DFT results

formula; symmetry; system; theory; remark; result
cubic BaNiO6SbSr; F-43m, #216; -; SCAN; -; enthalpy of formation -2.17 eV per atom
monoclinic ordered AlP0.25As0.75; Pm, #6; neutral vacancy on the arsenic sublattice (V_As) (site 3 of 3), vs. pure elements, 32 atoms/cell; LDA; doubtful: it includes the strain energy of another functional's geometry; formation energy 4.18 eV
MgAl2O4; I41/amd; Fe substituting for Mg, 1 in 4; DSH; -; "calculated maximum bandgap in the neighbourhood of the Fermi energy 5.994 eV; calculated E_gap (HOMO-LUMO) 5.994 eV; total magnetization of the cell 4 μ_B; maximum spin magnetic moment on a single atom 3.735 μ_B"
tetragonal CuPt2Ti; P4/mmm, #123; (110) slab, film 6.8 angstroms in thickness; optB88-vdW; -; calculated band gap 0.00 eV